At the r²SCAN level, one excess Ti atom in organosilicate low-k dielectric (SiCOH) with 1/4 of bridges as CH2 (charge state +3, E_F at midgap, averaged over the lowest-energy site of each cell) (remark: not checked against measurements; the glass is a bond-switching model) shows a heat of solution relative to bulk Ti of 5.92 eV and a dissolution energy with respect to a free Ti atom of 1.27 eV.
At the PBEsol on r2SCAN geometries level, an extra Ni atom in amorphous SiO2 of ordinary density, built by bond switching (charge -1, Fermi level at mid-gap, mean over cells' lowest sites) (remark: not checked against measurements; the glass is a bond-switching model) shows a heat of solution relative to bulk Ni of 5.07 eV and a dissolution energy with respect to a free Ni atom of -0.39 eV.
At the RPBE on r2SCAN geometries level, Ga on Si's site in TiSi2 in Cmcm (the lowest of the inequivalent sites, rich limits set by the pure elements or spontaneous vacancies, ignoring other compounds) (remark: not checked against measurements) shows a solution energy of Ga under Ti-rich conditions, relative to bulk Ga of -0.62 eV and a solution energy of Ga under Si-rich conditions, relative to bulk Ga of 0.07 eV.
At the optB86b-vdW on r2SCAN geometries level, V on Mo's site in MoSi2 in I4/mmm (remark: not checked against measurements; may not be converged with the cell's size) shows a solution energy of V relative to bulk V and bulk Mo of 0.13 eV.
According to r²SCAN, Ar trapped at a vacancy of Co in CoAl in Pm-3m (Ar next to 8 Al and 6 Co, including the vacancy's formation, Ar taken from Ar gas, removed Co referred to the pure element) (remark: not checked against measurements; run without spin, though r2SCAN would give the crystal moments) has a solution energy without ZPE correction of 9.84 eV and a ZPE-corrected solution energy of 9.88 eV.
At the r²SCAN level, La on Os's site in OsAl in Pm-3m (remark: not checked against measurements) shows a solution energy of La relative to bulk La and bulk Os of 3.14 eV.
According to RPBE on r2SCAN geometries, manganese at the silicon position (Mn(Si)) in orthorhombic TiSi in Pnma (remark: not checked against measurements) has a solution energy of Mn relative to bulk Mn and bulk Si of 1.80 eV.
At the PBEsol on rescaled r2SCAN geometries level, an interstitial bromine atom (Br(i)) in cubic Al3Sc in Pm-3m (most stable, Br replaces an Al atom and kicks it out, 9 Al and 4 Sc around Br, host Al displaced off lattice sites, μ_Br from HBr decomposing to give off H2) (remark: not checked against measurements) shows a solution energy without ZPE correction of 4.61 eV and an E_sol incl. r2SCAN ZPE of 4.60 eV.